## Nb6MnAl (Pm-3)
r2SCAN results
cell parameter a: 5.120 Å
density ρ: 7.910 g/cm^3
nearest-neighbor distance averaged over all atoms: 2.578 Å

## Ir3Si2 (P-3m1, #164), biaxial ε∥ = -2%, (0001) plane
r2SCAN results
cell parameter a: 3.905 Å
cell parameter along the c axis: 5.314 Å
density ρ: 14.97 g/cm^3
nearest-neighbor distance averaged over all atoms: 2.380 Å
shortest bond length from Si to its first coordination sphere: 2.346 Å
longest Si bond length in the first coordination shell: 2.882 Å
experimental value: unstrained Ir3Si2 (hexagonal, P63/mmc): density 15.22 g/cm³